First-principles data

* Ra2SrBi2 in Cmc2_1: r2SCAN+rVV10 Bader partial charge averaged over Ra sites 1.29 e, Bader partial charge averaged over Sr sites 1.31 e, Bader partial charge averaged over Bi sites -1.94 e
* RhIn6Ge2 in P-62m: r2SCAN Bader partial charge averaged over Rh sites -1.02 e, Bader partial charge averaged over In sites 0.39 e, Bader partial charge averaged over Ge sites -0.65 e
* Sc4Pd2Pt3 in C2/m: r2SCAN Bader partial charge averaged over Sc sites 1.62 e, Bader partial charge averaged over Pd sites -0.96 e, Bader partial charge averaged over Pt sites -1.52 e
* CeAg2HgCl8 in P2/m: r2SCAN+rVV10 Bader partial charge averaged over Ag sites 0.69 e, Bader partial charge averaged over Ce sites 2.19 e, Bader partial charge averaged over Hg sites 0.93 e, Bader partial charge averaged over Cl sites -0.56 e
* Sc3Ag in Immm: r2SCAN Bader partial charge averaged over Ag sites -2.28 e
* Eu2P3O10 in Cm: r2SCAN Bader partial charge averaged over Eu sites 2.02 e, Bader partial charge averaged over P sites 3.87 e, Bader partial charge averaged over O sites -1.56 e
* Cu6Au2Al in C2/m: r2SCAN Bader partial charge averaged over Cu sites 0.01 e, Bader partial charge averaged over Au sites -0.93 e, Bader partial charge averaged over Al sites 1.80 e
* Li2HfBr6 in P-31c: r2SCAN+rVV10 Bader partial charge averaged over Li sites 0.91 e, Bader partial charge averaged over Hf sites 2.33 e, Bader partial charge averaged over Br sites -0.69 e
* CsTl2PbCl5 in Immm: r2SCAN+rVV10 Bader partial charge averaged over Cs sites 0.90 e, Bader partial charge averaged over Tl sites 0.75 e, Bader partial charge averaged over Pb sites 1.29 e, Bader partial charge averaged over Cl sites -0.74 e
* Y3Sc in P63/mmc: r2SCAN Bader partial charge averaged over Y sites 0.33 e, Bader partial charge averaged over Sc sites -0.81 e
* MgTa2Pd9 in I4/mmm: r2SCAN Bader partial charge averaged over Mg sites 1.61 e, Bader partial charge averaged over Ta sites 1.62 e, Bader partial charge averaged over Pd sites -0.54 e
* cubic perovskite lanthanum gallium oxide: r2SCAN Bader partial charge averaged over La sites 2.17 e, Bader partial charge averaged over Ga sites 2.03 e, Bader partial charge averaged over O sites -1.40 e
* C13H12N4O9S in P-1: r2SCAN+rVV10 Bader partial charge averaged over C sites 0.25 e, Bader partial charge averaged over H sites 0.33 e, Bader partial charge averaged over O sites -0.94 e, Bader partial charge averaged over N sites -0.49 e, Bader partial charge averaged over S sites 3.21 e
* LaNi3PdGa in P2/m: r2SCAN Bader partial charge averaged over La sites 1.50 e, Bader partial charge averaged over Ni sites -0.31 e, Bader partial charge averaged over Pd sites -0.71 e, Bader partial charge averaged over Ga sites 0.14 e
* tetrapotassium diphosphate in P6_3/mmc: r2SCAN Bader partial charge averaged over K sites 0.88 e, Bader partial charge averaged over P sites 3.86 e, Bader partial charge averaged over O sites -1.61 e
* Y6Mg23Ru in Fm-3m: r2SCAN Bader partial charge averaged over Y sites 1.37 e, Bader partial charge averaged over Mg sites -0.23 e, Bader partial charge averaged over Ru sites -2.86 e